Computed values

PET-OMat-S (machine-learned potential) predicts that Mg4SnSe5 (space group Imm2) has a bulk modulus of 40 GPa. PET-OMat-S (machine-learned potential) gives NiCu$_{3}$PdSc (space group R3m, rhombohedral) a bulk modulus of 141 GPa. DFT-r2SCAN predicts that Sn$_{2}$NiFeNb$_{2}$ (space group I$\bar{4}$2d, tetragonal) has a bulk modulus of 164 GPa. DFT-PBEsol gives KCrSeTe (space group R3m) a bulk modulus of 42 GPa. DFT-r2SCAN gives Ag$_{3}$RbCs$_{2}$As$_{2}$ (space group R$\bar{3}$m, rhombohedral) a bulk modulus of 21 GPa. DFT-PBEsol predicts that Ni2GaP (space group P21/c) has a bulk modulus of 162 GPa. PET-MAD-S 1.6 (machine-learned potential) predicts that HfSr$_{2}$S$_{4}$ (space group Pbam, orthorhombic) has a bulk modulus of 59 GPa. PET-OMat-S (machine-learned potential) predicts that Ni$_{4}$CoRh$_{4}$ (space group I4/mmm, tetragonal) has a bulk modulus of 197 GPa.